Simulation summary

With harmonic transition-state theory on optB88-vdW//rev-vdW-DF2, we obtain for the reaction cyclo[CH(SiH2)CHCHCHCH]* → (Cp)* + SiH2* on Si-terminated C54-TiSi2(111) (remark: the same calculation in rev-vdW-DF2 missed its lab check on barriers) a lg(k_fwd/s⁻¹) at 200 °C of 7.4, a lg(k_fwd/s⁻¹) at 300 °C of 8.2 and a lg(k_fwd/s⁻¹) at 400 °C of 8.8.
Calculations on O abstraction from adsorbed cyclo[CH(O)CHCHCHCH] by the Mo(321) surface to form Cp(ads) and O(ads) with harmonic transition-state theory on optB88-vdW//rev-vdW-DF2 (remark: the same calculation in rev-vdW-DF2 missed its lab check on barriers) yield a lg(k_fwd/s⁻¹) at 200 °C of 11.0, a lg(k_fwd/s⁻¹) at 300 °C of 11.4, a lg(k_fwd/s⁻¹) at 400 °C of 11.7 and a log₁₀(k_−1/s⁻¹), reverse step, per site with θ = 1 for each reacting adsorbate, T = 300 °C of -6.5.
With harmonic transition-state theory on RPBE//rev-vdW-DF2, we obtain for the loss of one H atom from adsorbed CH₃C(C)NH₂ to the Rh(111) surface, leaving CH₃C(C)NH* and H* a lg(k_fwd/s⁻¹) at 200 °C of 4.6, a lg(k_fwd/s⁻¹) at 300 °C of 6.3, a lg(k_fwd/s⁻¹) at 400 °C of 7.4 and a log₁₀(k_−1/s⁻¹), reverse step, per site with θ = 1 for each reacting adsorbate, T = 300 °C of 5.0.
Calculations on the reaction cyclo[C(CH2CH3)(SiI2)CHCHCHCH]* → cyclo[C(CH2CH3)(SiI)CHCHCHCH]* + I* on Ru/Si-terminated CsCl-type RuSi(110) with harmonic transition-state theory on rev-vdW-DF2 (remark: this method missed its lab check on barriers) yield a lg(k_fwd/s⁻¹) at 200 °C of 9.2, a lg(k_fwd/s⁻¹) at 300 °C of 9.5, a lg(k_fwd/s⁻¹) at 400 °C of 9.7 and a log₁₀(k_−1/s⁻¹), reverse step, per site with θ = 1 for each reacting adsorbate, T = 300 °C of 8.2.
With harmonic transition-state theory on r2SCAN+rVV10//rev-vdW-DF2, we obtain for SiH₂Br(ads) → SiHBr(ads) + H(ads) on Si-terminated Mo₃Si(110) (remark: the same calculation in rev-vdW-DF2 missed its lab check on barriers) a lg(k_fwd/s⁻¹) at 200 °C of 10.1, a lg(k_fwd/s⁻¹) at 300 °C of 10.7, a lg(k_fwd/s⁻¹) at 400 °C of 11.0 and a log₁₀(k_−1/s⁻¹), reverse step, per site with θ = 1 for each reacting adsorbate, T = 300 °C of 11.0.
With harmonic transition-state theory on rev-vdW-DF2, we obtain for the reaction Ru(PhEt)(chd)* + O* → Ru(cyclo[C(CH2CH2)CHCHCHCHCH])(chd)* + OH* on Ru(10-15) (PhEt: ethylbenzene, chd: 1,3-cyclohexadiene) (remark: this method missed its lab check on barriers; a bond is so stretched that an adsorbate may be little more than its pieces; the barrier may be far too high, as the path may not begin at the reactant's lowest pose) a 200 °C forward rate constant per site at unit coverages, log10(k/s⁻¹) of -5.8, a 300 °C forward rate constant per site at unit coverages, log10(k/s⁻¹) of -2.7, a 400 °C forward rate constant per site at unit coverages, log10(k/s⁻¹) of -0.6 and a log₁₀(k_−1/s⁻¹), reverse step, per site with θ = 1 for each reacting adsorbate, T = 300 °C of 0.7.
With harmonic transition-state theory on rev-vdW-DF2, we obtain for the reaction Ni(Me-amd)* → Ni* + Me-amd* on Si-terminated NiSi2(111) (Me-amd: N,N'-dimethylacetamidinate) (remark: this method missed its lab check on barriers; a much lower path may exist) a lg(k_fwd/s⁻¹) at 200 °C of -0.4, a lg(k_fwd/s⁻¹) at 300 °C of 1.9, a lg(k_fwd/s⁻¹) at 400 °C of 3.6 and a log₁₀(k_−1/s⁻¹), reverse step, per site with θ = 1 for each reacting adsorbate, T = 300 °C of 5.9.
With harmonic transition-state theory on optB88-vdW//rev-vdW-DF2, we obtain for the cleavage of the acetylacetonate ligand from adsorbed Al(C₂H₅)(acac) on Al/Ni-terminated NiAl(110) (both fragments remaining adsorbed) (acac: acetylacetonate) (remark: the same calculation in rev-vdW-DF2 missed its lab check on barriers) a lg(k_fwd/s⁻¹) at 200 °C of 1.5, a lg(k_fwd/s⁻¹) at 300 °C of 3.5, a lg(k_fwd/s⁻¹) at 400 °C of 5.0 and a log₁₀(k_−1/s⁻¹), reverse step, per site with θ = 1 for each reacting adsorbate, T = 300 °C of 10.5.
Calculations on the reaction Al(Me-amd)(CH3)* → Al(CH3)* + Me-amd* on Al/Rh-terminated RhAl(110) (Me-amd: N,N'-dimethylacetamidinate) with harmonic transition-state theory on r2SCAN+rVV10//rev-vdW-DF2 (remark: the same calculation in rev-vdW-DF2 missed its lab check on barriers) yield a lg(k_fwd/s⁻¹) at 200 °C of 8.4, a lg(k_fwd/s⁻¹) at 300 °C of 9.0, a lg(k_fwd/s⁻¹) at 400 °C of 9.3 and a log₁₀(k_−1/s⁻¹), reverse step, per site with θ = 1 for each reacting adsorbate, T = 300 °C of 9.3.
Calculations on C6* chain scission to 2 CCC* over Al-terminated Al₃Ti(110) (chain-C6: a chain of bare carbon atoms) with harmonic transition-state theory on RPBE//rev-vdW-DF2 (remark: the surface itself rearranges) yield a lg(k_fwd/s⁻¹) at 200 °C of 9.3, a lg(k_fwd/s⁻¹) at 300 °C of 9.9, a lg(k_fwd/s⁻¹) at 400 °C of 10.3 and a log₁₀(k_−1/s⁻¹), reverse step, per site with θ = 1 for each reacting adsorbate, T = 300 °C of -7.1.
With harmonic transition-state theory on RPBE//rev-vdW-DF2, we obtain for the reaction Ni(CH2CHCH2)(Cp)* → Ni(CH2CHCH2)* + (Cp)* on Ni/Si-terminated NiSi(010) (axes b < a < c) (remark: the path may rise further; only an estimate, as no saddle converged) a lg(k_fwd/s⁻¹) at 200 °C of 10.9, a lg(k_fwd/s⁻¹) at 300 °C of 11.2, a lg(k_fwd/s⁻¹) at 400 °C of 11.4, a log₁₀(k_−1/s⁻¹), reverse step, per site with θ = 1 for each reacting adsorbate, T = 300 °C of -4.2 and a reactive sticking coefficient at 300 °C (log10) of -1.8.
Calculations on the dissociation of adsorbed B2 to 2 adsorbed B atoms on the Si termination of tetragonal MoSi₂(112) with harmonic transition-state theory on optB88-vdW//rev-vdW-DF2 (remark: the same calculation in rev-vdW-DF2 missed its lab check on barriers; the surface itself rearranges; the barrier may be far too high, as the path may not begin at the reactant's lowest pose; only an estimate, as no saddle converged) yield a lg(k_fwd/s⁻¹) at 200 °C of 2.6, a lg(k_fwd/s⁻¹) at 300 °C of 4.5 and a lg(k_fwd/s⁻¹) at 400 °C of 5.8.
Calculations on the reaction Ir(Cp)* + H* → Ir* + CpH* on Si-terminated IrSi(011) (axes b < a < c) with harmonic transition-state theory on r2SCAN+rVV10//rev-vdW-DF2 (remark: the same calculation in rev-vdW-DF2 missed its lab check on barriers; only an estimate, as no saddle converged) yield a 200 °C forward rate constant per site at unit coverages, log10(k/s⁻¹) of -18.3, a 300 °C forward rate constant per site at unit coverages, log10(k/s⁻¹) of -13.1, a 400 °C forward rate constant per site at unit coverages, log10(k/s⁻¹) of -9.5 and a log₁₀(k_−1/s⁻¹), reverse step, per site with θ = 1 for each reacting adsorbate, T = 300 °C of 0.5.
Calculations on the reaction Al(CH3CH(CH2)CH3)(Cp)* → Al(CH3CH(CH2)CH3)* + (Cp)* on Al-terminated γ-TiAl(110) with harmonic transition-state theory on r2SCAN+rVV10//rev-vdW-DF2 (remark: the same calculation in rev-vdW-DF2 missed its lab check on barriers; no saddle, as the path falls straight to the products; the slab's lower magnetic state isn't used) yield a lg(k_fwd/s⁻¹) at 200 °C of 11.4, a lg(k_fwd/s⁻¹) at 300 °C of 11.5, a lg(k_fwd/s⁻¹) at 400 °C of 11.7 and a log₁₀(k_−1/s⁻¹), reverse step, per site with θ = 1 for each reacting adsorbate, T = 300 °C of 8.6.
With harmonic transition-state theory on rev-vdW-DF2, we obtain for the loss of one H atom from adsorbed CH₃NH₂ to the Ni(111) surface, leaving CH₂NH₂* and H* (remark: this method missed its lab check on barriers) a lg(k_fwd/s⁻¹) at 200 °C of 4.4, a lg(k_fwd/s⁻¹) at 300 °C of 5.8, a lg(k_fwd/s⁻¹) at 400 °C of 6.8, a log₁₀(k_−1/s⁻¹), reverse step, per site with θ = 1 for each reacting adsorbate, T = 300 °C of 6.1 and a reactive sticking coefficient at 300 °C (log10) of -1.4.
Calculations on the elementary step Ti(NH₂)(HI)I₂* → Ti(NH₂)I₂* + HI* on TiN(100) with mixed N/Ti termination with harmonic transition-state theory on optB88-vdW//rev-vdW-DF2 (remark: the same calculation in rev-vdW-DF2 missed its lab check on barriers; a bond is so stretched that an adsorbate may be little more than its pieces; the path may not begin at the reactant's pose) yield a lg(k_fwd/s⁻¹) at 200 °C of 10.8, a lg(k_fwd/s⁻¹) at 300 °C of 11.1 and a lg(k_fwd/s⁻¹) at 400 °C of 11.3.
Calculations on the reaction CH3CH2OH* → CH3CH2O* + H* on Co(0001) with harmonic transition-state theory on RPBE//rev-vdW-DF2 yield a lg(k_fwd/s⁻¹) at 200 °C of 5.1, a lg(k_fwd/s⁻¹) at 300 °C of 6.5, a lg(k_fwd/s⁻¹) at 400 °C of 7.4, a log₁₀(k_−1/s⁻¹), reverse step, per site with θ = 1 for each reacting adsorbate, T = 300 °C of 1.6 and a reactive sticking coefficient at 300 °C (log10) of -10.8.
Calculations on the reaction H2* + O* → OH* + H* on Mo/N-terminated β-Mo2N(001) with harmonic transition-state theory on r2SCAN+rVV10//rev-vdW-DF2 (remark: the same calculation in rev-vdW-DF2 missed its lab check on barriers) yield a 200 °C forward rate constant per site at unit coverages, log10(k/s⁻¹) of 7.0, a 300 °C forward rate constant per site at unit coverages, log10(k/s⁻¹) of 8.0, a 400 °C forward rate constant per site at unit coverages, log10(k/s⁻¹) of 8.7 and a log₁₀(k_−1/s⁻¹), reverse step, per site with θ = 1 for each reacting adsorbate, T = 300 °C of 8.1.
Calculations on the reaction Co(EtCp)2* + H* → Co(EtCp)* + EtCpH* on Si-terminated CoSi2(111) (EtCpH: 1-ethylcyclopentadiene) with harmonic transition-state theory on r2SCAN+rVV10//rev-vdW-DF2 (remark: the same calculation in rev-vdW-DF2 missed its lab check on barriers; the path may rise further; only an estimate, as no saddle converged) yield a 200 °C forward rate constant per site at unit coverages, log10(k/s⁻¹) of -8.2, a 300 °C forward rate constant per site at unit coverages, log10(k/s⁻¹) of -4.4, a 400 °C forward rate constant per site at unit coverages, log10(k/s⁻¹) of -1.7 and a log₁₀(k_−1/s⁻¹), reverse step, per site with θ = 1 for each reacting adsorbate, T = 300 °C of -15.6.
Calculations on cyclo[CCHCHCHCH]* → CHCHCHCHC* on the Al/Ir-terminated (110) surface of IrAl with harmonic transition-state theory on r2SCAN+rVV10//rev-vdW-DF2 (remark: the same calculation in rev-vdW-DF2 missed its lab check on barriers) yield a lg(k_fwd/s⁻¹) at 200 °C of 5.0, a lg(k_fwd/s⁻¹) at 300 °C of 6.4, a lg(k_fwd/s⁻¹) at 400 °C of 7.3 and a log10 kb(300 °C) in s⁻¹, backward reaction of 7.8.
With harmonic transition-state theory on rev-vdW-DF2, we obtain for the decomposition of surface-bound C₂H₅ to surface-bound CH₃ and CH₂ on aluminum-terminated RuAl(100) (remark: this method missed its lab check on barriers) a lg(k_fwd/s⁻¹) at 200 °C of -10.3, a lg(k_fwd/s⁻¹) at 300 °C of -6.1, a lg(k_fwd/s⁻¹) at 400 °C of -3.2 and a log₁₀(k_−1/s⁻¹), reverse step, per site with θ = 1 for each reacting adsorbate, T = 300 °C of -3.6.
Calculations on the reaction CH2CHCHC* → CHCHCHC* + H* on Al/Sc-terminated Al3Sc(111) with harmonic transition-state theory on r2SCAN+rVV10//rev-vdW-DF2 (remark: the same calculation in rev-vdW-DF2 missed its lab check on barriers) yield a lg(k_fwd/s⁻¹) at 200 °C of 5.0, a lg(k_fwd/s⁻¹) at 300 °C of 6.4, a lg(k_fwd/s⁻¹) at 400 °C of 7.4 and a log₁₀(k_−1/s⁻¹), reverse step, per site with θ = 1 for each reacting adsorbate, T = 300 °C of 2.1.
With harmonic transition-state theory on rev-vdW-DF2, we obtain for the reaction Al(acac)* → Al* + acac* on Al/Co-terminated CoAl(110) (acac: acetylacetonate) (remark: this method missed its lab check on barriers) a lg(k_fwd/s⁻¹) at 200 °C of -6.1, a lg(k_fwd/s⁻¹) at 300 °C of -2.8, a lg(k_fwd/s⁻¹) at 400 °C of -0.6 and a log₁₀(k_−1/s⁻¹), reverse step, per site with θ = 1 for each reacting adsorbate, T = 300 °C of 6.4.
With harmonic transition-state theory on r2SCAN+rVV10//rev-vdW-DF2, we obtain for the reaction Ir(CH2CHCH2)(CO)* → Ir(CO)* + CH2CHCH2* on Ir(111) (remark: the same calculation in rev-vdW-DF2 missed its lab check on barriers) a lg(k_fwd/s⁻¹) at 200 °C of 6.3, a lg(k_fwd/s⁻¹) at 300 °C of 7.3, a lg(k_fwd/s⁻¹) at 400 °C of 8.1 and a log₁₀(k_−1/s⁻¹), reverse step, per site with θ = 1 for each reacting adsorbate, T = 300 °C of 9.1.